First-principles data

At the r2SCAN level, Pt on Ti's site in amorphous Ti42C17N41 (mean over sites) (remark: not checked against measurements; a learned potential made the glass; some hops don't start from their lowest state; sites were chosen for an easy hop of the host's atom) shows a migration barrier into a neighboring Ti vacancy of 0.88 eV.
At the PBEsol on r²SCAN geometries level, W substituting for Ti in amorphous TiN (mean of the per-site values) (remark: not checked against measurements; a learned potential made the glass; the electronic state varies in some hops; sites were chosen for an easy hop of the host's atom) shows a migration barrier into a neighboring Ti vacancy of 2.17 eV and a ΔQ relative to Ti self-diffusion (ΔEm − Eb, vacancy mechanism, Eb > 0 for attraction) of 0.61 eV.